{"compound": "Ba2BiTaO6", "space_group": "R-3", "system": "+2% uniaxial strain along [1-100], other dimensions held", "method": "DFT-PBE", "remark": "doubtful: the cells may differ in a second way, such as a distortion that only some of them made, so their differences needn't come from the stated change", "electron band mass [mₑ]": 0.49}
{"compound": "GeO8SiTi2", "space_group": "C2/m", "method": "SevenNet-0 (machine-learned potential)", "bulk modulus B [GPa]": 211}
{"compound": "NaLuS2", "space_group": "R-3m", "system": "+1.2% shear strain between [1-100] and [11-20]", "method": "DFT-PBE", "lowest zone-centre optic mode frequency (negative when imaginary) [cm⁻¹]": 111.3}
{"compound": "Cr3Mo", "space_group": "Cmmm", "method": "DFT (r2SCAN)", "calculated band gap [eV]": 0.0}
{"compound": "CHf", "space_group": "R3m", "method": "DFT-PBEsol", "calculated minimum direct band gap [eV]": 0.610}
{"compound": "SSeZr", "system": "ultrathin sheet", "method": "HSEsol", "calculated minimum direct band gap [eV]": 1.996}
{"compound": "GaGe2SbTe5", "space_group": "P3m1", "system": "-0.5% biaxial strain in the (0001) plane", "method": "vdW-DF-cx", "electronic density of states near the Fermi level (within about 0.2 eV) [states/eV per atom]": 0.296}
{"compound": "Ge2N2O", "space_group": "Imm2", "system": "+1.5% uniaxial strain along [010]", "method": "HSE06@PBE", "calculated minimum direct band gap [eV]": 4.037}
{"compound": "HfTaCN", "space_group": "P3m1", "method": "DFT-PBE", "enthalpy of formation [eV/atom]": -1.1}
{"compound": "TaNb2Ru9", "space_group": "P-3m1", "method": "DFT-PBEsol", "lattice parameter a [Å]": 5.446, "unit-cell edge length c [Å]": 6.674, "mass density [g/cm³]": 12.37, "average nearest-neighbor distance [Å]": 2.722, "shortest bond length from Nb to its first coordination sphere [Å]": 2.722, "longest Nb bond length in the first coordination shell [Å]": 2.725}
{"compound": "Al2TeSe", "space_group": "R3m", "method": "PBE+D3(BJ)", "hole effective mass (harmonic mean over directions) [mₑ]": 0.328}
{"compound": "InGa5Se4S2", "space_group": "Cm", "system": "+1.2% biaxial strain in the (100) plane", "method": "PBE+D3(BJ)", "hole effective mass (harmonic mean over directions) [mₑ]": 0.242, "strain energy [meV per atom]": 1.068, "direction-averaged in-plane stress σip (positive for tension) [GPa]": 0.605}
{"compound": "C2SiZr", "space_group": "P6_3mc", "method": "DFT (r2SCAN)", "calculated band gap [eV]": 1.1}
{"compound": "Te2Zr", "space_group": "P-3m1", "method": "PBE+D3(BJ)", "electronic density of states near the Fermi level (within about 0.2 eV) [states/eV per atom]": 0.337, "⟨vF⟩ [10⁵ m/s]": 5.363}
{"compound": "N3Ta2V", "space_group": "P-6m2", "method": "DFT-PBEsol", "cell volume per atom [Å³ per atom]": 10}
{"compound": "Nb3Mo3AgAl", "space_group": "Pmm2", "method": "DFT (r2SCAN)", "longest Mo bond length in the first coordination shell [Å]": 3.170}
{"compound": "CuIr", "space_group": "Pm-3m", "method": "WC", "remark": "doubtful", "net magnetic moment μ [μB per atom]": 0.3}
{"compound": "BaCaO6Ti2", "space_group": "Fm-3m", "system": "+1.5% biaxial strain in the (111) plane, other dimensions held", "method": "PBE0", "calculated minimum direct band gap [eV]": 3.853}
{"compound": "ordered Mo0.5W0.5O3", "space_group": "P4mm", "system": "+1.2% biaxial strain in the (110) plane", "method": "HSE06@PBE", "remark": "doubtful: the cells may differ in a second way, such as a distortion that only some of them made, so their differences needn't come from the stated change", "calculated minimum direct band gap [eV]": 1.426}
{"compound": "In2O", "space_group": "Pn-3m", "method": "DFT-PBEsol", "electronic density of states near the Fermi level (within about 0.2 eV) [states/eV per atom]": 0.484}
{"compound": "CGe2Si5", "space_group": "Pmm2", "system": "+3.6% shear strain between [010] and [001]", "method": "DFT-PBEsol", "electronic density of states near the Fermi level (within about 0.2 eV) [states/eV per atom]": 0.057, "strain energy [meV per atom]": 5.713, "τ_shear [GPa]": 2.812}
{"compound": "Ag3Ca2Ga3", "space_group": "Pm", "method": "PET-OMat-S (machine-learned potential)", "bulk modulus B [GPa]": 50}
{"compound": "A-type Y2O3", "space_group": "P-3m1", "system": "+0.5% biaxial strain in the (0001) plane", "method": "revPBE", "hole effective mass (harmonic mean over directions) [mₑ]": 0.928, "strain energy [meV per atom]": 0.435, "direction-averaged in-plane stress σip (positive for tension) [GPa]": 1.308}
{"compound": "AuBr", "space_group": "I4_1/amd", "method": "DFT (r2SCAN)", "electron band mass [mₑ]": 0.83}